yttrium magnesium palladium oxide Y₂MgPdO₅ (P2₁) / DFT-r2SCAN / theoretical density 5.35 g/cm3 / ΔE vs. competing phases 85 meV atom⁻¹ / atomization energy per atom 6.00 eV/atom
SrCo3(P2O7)2 (P21/c) / r2SCAN+U / elastic shear modulus 49 GPa / Young's modulus E 127 GPa
lanthanum magnesium telluride La₂Mg₂Te₅ (Cmc2₁) / r2SCAN+rVV10 / formation enthalpy -1.5 eV/atom
barium scandium indium nitride Ba₃ScInN₄ (P2₁/m) / DFT-r2SCAN / formation enthalpy -0.8 eV/atom
gallium carbide GaC (P-3m1) / r2SCAN+rVV10 / theoretical density 5.51 g/cm3 / ΔE vs. competing phases 574 meV atom⁻¹ / atomization energy per atom 4.80 eV/atom / D(EF) 0.22 per eV per atom
Co2FeNb3Te6 (P31m) / r2SCAN+rVV10 / mean atomic volume 24 Å³/atom
indium carbide In₃C (P-3) / DFT-r2SCAN / calculated bandgap 0.0 eV
2H-NbS2 (P63/mmc), double counting: fixed, bands: r2scan, kelvin: 600 / r2SCAN+DMFT at 600 K with a fixed double counting / spectral weight on magnetic ions normalised to the total at the poorer edge of the DMFT energy gap, assigned 0 if there is no gap or a broad band sets it 0.00 %
Ga₂Si₂O₇ (P-1) / DFT-r2SCAN / formation enthalpy -2.6 eV/atom
zirconium niobium lead carbide Zr₈NbPb₃C₆ (P6₃/mcm) / DFT-r2SCAN / formation enthalpy -0.8 eV/atom
thallium lanthanum copper oxide TlLaCu₆O₈ (Fm-3m) / r2SCAN+U / theoretical density 6.70 g/cm3
Cu₂ZnMn(AsO₄)₂ (P-1) / r2SCAN+U / elastic shear modulus 24 GPa / Young's modulus E 66 GPa
Ca-Nd-Ni compound CaNdNi₆ (R-3m) / DFT-r2SCAN / theoretical density 7.70 g/cm3 / ΔE vs. competing phases 7 meV atom⁻¹ / D(EF) 0.65 per eV per atom
Nb₂OTe₂ (P2₁/m) / r2SCAN+rVV10 / mean atomic volume 23 Å³/atom
Tb-Sn-Bi compound TbSn₃Bi₅ (P4/nmm) / r2SCAN+rVV10 / theoretical density 9.01 g/cm3 / ΔE vs. competing phases 83 meV atom⁻¹ / D(EF) 0.35 per eV per atom
La-Co-Cu-Ag compound LaCo₂Cu₂Ag (Cmmm) / DFT-r2SCAN / maximum atomic magnetic moment μ_max 1.69 μB / μ0M 0.00 T / absolute spin polarisation at the Fermi level 0.00 % / energy change from FM to the most stable non-FM ordering -35.7 meV per magnetic atom
Na2CuO2 (Immm) / r2SCAN+U / theoretical density 3.62 g/cm3 / ΔE vs. competing phases 16 meV atom⁻¹
Fe-Co compound Fe₅Co₃ (Im-3m), (310) surface plane / DFT-r2SCAN / surface energy per unit area 2.9 J/m²
titanium manganese gallium carbide Ti₂Mn₂GaC₃ (P6₃/mmc) / DFT-r2SCAN / theoretical density 6.01 g/cm3 / ΔE vs. competing phases -7 meV atom⁻¹ / atomization energy per atom 5.77 eV/atom / D(EF) 0.26 per eV per atom
GeSi₂Se₆ (C2/c) / r2SCAN+rVV10 / mean atomic volume 27 Å³/atom
lanthanum rhodium tungsten oxide LaRhWO₆ (P2₁/c), spin polarization neglected / DFT-r2SCAN / mean atomic volume 13 Å³/atom
beryllium aluminum carbide Be₃Al₂C₃ (R-3m) / DFT-HSE06 / calculated minimum direct band gap 2.78 eV
barium strontium yttrium sulfide BaSrY₂S₅ (Cmcm) / PET-MAD, harmonic, on a structure that the potential relaxed and DFT didn't / wavenumber of the lowest-lying q = 0 optical phonon computed with an ML potential (negative for an unstable mode) 31 cm⁻¹ / highest Γ-point phonon frequency without LO-TO splitting (machine-learning potential) 339 cm⁻¹ / lowest phonon frequency at cell-doubling wavevectors from a machine-learning potential (negative if imaginary) 21 cm⁻¹ / frequency of the most unstable phonon mode with a machine-learned interatomic potential (negative, or 0 if all modes are stable) 0 cm⁻¹ / highest phonon frequency from a machine-learned interatomic potential 339 cm⁻¹ / first moment of the normalised phonon DOS from a machine-learned potential 173 cm⁻¹
TiSe₃ (titanium triselenide) (P2₁/m) / r2SCAN+rVV10 / formation enthalpy -1.0 eV/atom
alpha-berlinite aluminum phosphate / r2SCAN+rVV10 / theoretical density 2.69 g/cm3 / ΔE vs. competing phases -66 meV atom⁻¹ / atomization energy per atom 6.00 eV/atom [experiment: density = 2.59 g/cm³ (hexagonal, 298 K)]
orthorhombic I (Cmce) / diffusion Monte Carlo on cohesion (with LDA's fixed nodes, against r2SCAN+rVV10) / ΔE_coh (DMC − DFT) -0.17 eV/atom
bismuth iron oxide Bi₄Fe₂O₉ (Pc) / r2SCAN+U / theoretical density 8.01 g/cm3
Zr3N (Pnma) / DFT-r2SCAN / formation enthalpy -1.0 eV/atom
ordered BeTe₀.₅Se₀.₅ (Pna2₁) / r2SCAN+rVV10 / mean atomic volume 20 Å³/atom
AlSiSe (R-3m) / r2SCAN+rVV10 / formation enthalpy -0.6 eV/atom
ZrNbO₃N (P2₁) / a learned potential, quasi-harmonic to first order, on a structure that the potential relaxed and DFT didn't / orientationally averaged coefficient of linear thermal expansion α at room temperature from a machine-learned interatomic potential 6.1 10⁻⁶/K / mean linear thermal expansion coefficient from 300 to 1000 K predicted by a machine-learning potential 7.5 10⁻⁶/K / mean Grüneisen constant at room temperature using a machine-learned force field 1.46 / thermal pressure coefficient αK_T at room temperature (MLIP) 4.04 MPa/K
Cd₅InSb₂As₃(010) surface (Cc) / r2SCAN+rVV10 / ionisation energy 5.1 eV